Simulation summary

compound & space group & system & theory & median energy of the optical transitions [eV] \\
\hline
CsICl6 & R-3 & -1.5% biaxial strain in the (0001) plane & HSE06+BSE & 7.369 \\